Computed values

hybrid DFT (HSE06) gives MgSc2Fe [P4/mmm] a ν (Hill average) of 0.191, a longitudinal wave speed cL in a polycrystal of 6.383 km/s, a polycrystalline transverse sound velocity of 3.945 km/s and an elastic Debye temperature θD of 483.5 K.

MS-B86bl predicts that ZrAl2N [Cmmm] (using the ZrTi2N cell parameters) has a calculated band gap Eg of 0.00 eV.

optPBE-vdW predicts that Co5GaC2 [Immm] (+1% isotropic strain within the (001) plane) has a calculated band gap Eg of 0.00 eV.

hybrid DFT (HSE06) predicts that Rb4HfSe4 [I-42m] (+1.5% isotropic strain within the (001) plane) has a cell length a of 8.236 Å, a theoretical density of 2.962 g/cm3, a mean nearest-neighbour distance of 2.894 Å, a shortest Hf–neighbor distance in the first coordination shell of 2.521 Å, a d_max from Hf to its first coordination shell of 2.521 Å and a strain along the (001) plane normal of -0.680 %.